Simulation summary

| compound | symmetry | system | functional | remark | calculated band gap [eV] | experiment |
|---|---|---|---|---|---|---|
| SnHf₂Sr₃O₉ | No. 164 | - | r2SCAN meta-GGA | - | 5.11 | - |
| MgTiHg6 | P-6m2 | - | DFT (PBEsol) | - | 0.00 | - |
| Hf3SnO8 | Amm2 | - | r2SCANh | - | 4.66 | - |
| Ge₂Si₅C₅ | No. 8 | [010]–[100] shear strain: +3.38% | DFT-LDA | - | 0.00 | - |
| VHfN₂ | No. 123 | - | HSE06 hybrid DFT | - | 0.00 | - |
| In4TeSe2S | Fmm2 | -1.5% biaxial strain in the (001) plane | DFT (PBE) | - | 0.00 | - |
| FePtNiGa | F-43m | - | r2SCAN meta-GGA | - | 0.00 | - |
| RuVSb | No. 216 | using the NbRuSb cell parameters | HSE06+SOC | - | 1.02 | - |
| KAsSiO | R3m | - | HSE06@PBE | - | 1.30 | - |
| Al3Ta3N8 | Pm | - | HSE06 hybrid DFT | - | 2.41 | - |
| TaLi₂AsO₆ | No. 146 | - | HSE06@PBE | - | 4.38 | - |
| Cr₂LaB₆ | No. 71 | - | MS2 | - | 0.00 | - |
| SnTiSr₂O₆ | No. 123 | using the Sr₂ZrSnO₆ cell parameters | r2SCAN meta-GGA | - | 2.14 | - |
| NbTaO₅ | No. 1 | - | HSE06@PBE | doubtful: the cell's symmetry or starting geometry may have kept it from a lower structure | 3.67 | - |
| chromium(II) iodide (CrI₂) | No. 4 | -2% [100] uniaxial strain | PBE+D3(BJ) | - | 0.26 | - |
| scandium tantalate (ScTaO₄) | No. 119 | - | GW (G₀W₀@PBE) | - | 4.26 | - |
| thallium bismuth sulfide (TlBiS₂) | No. 166 | - | HSE06@PBE | - | 0.87 | band gap 0.4 eV |
| marcasite-type cobalt diarsenide | - | - | DFT (PBEsol) | - | 0.00 | CoAs2 (P21/c): band gap 0.35 eV (thermal gap, approximate) |
| calcite-type iron carbonate | - | -1.6% (0001) biaxial strain | DFT (PBEsol) | - | 0.00 | - |
| Zn₅Ti₃ | No. 123 | - | r2SCAN+rVV10 | - | 0.00 | - |
| cubic perovskite barium stannate | - | - | DFT (PBE) | - | 0.93 | band gap 3.1 eV (perovskite) |
| Mo₂CrTi₃N₆ | No. 174 | +1.5% (0001) biaxial strain | DFT (PBEsol) | - | 0.00 | - |
| ordered AlP₀.₆Sb₀.₄ | No. 160 | - | DFT (PBEsol) | - | 0.25 | - |
| ordered Sc₀.₇₅In₀.₂₅N | No. 166 | - | LAK | - | 1.29 | - |